We ran HSE06 ΔSCF on r²SCAN+rVV10 geometries on a Cl atom (bonded to Hf of the surface; accepting an H bond from O) of reacted GeCl4 (split into Cl3Ge (on Hf and O) and Cl (on Hf)) on hydroxylated monoclinic HfO$_2$(-111) surface (2.3 terminal OH/nm², 2.3 bridging OH/nm²) (coverage 0.76 per nm²) (remark: not checked against measurements; other products may be lower) and found that its Cl 2p3/2 binding energy shift relative to Cl bonded to Ge in gas-phase GeCl$_4$ is -3.67 eV.